Calculated properties

* HfO2 in Pca21, vacancy of Hf, net spin 0 μB at charge 0 and 1 μB at charge -1: r2SCAN + one-dimensional multiphonon theory with HSE06 coupling (remark: the same atoms are lower as another defect; a lower electronic state was found; the carrier changes its orbital on the way; one vibration describes it poorly; other routes probably dominate; such values missed their lab check badly, and real capture can be far faster) hole capture cross section by direct multiphonon emission at 300 K for the defect in charge state -1 4e-21 cm²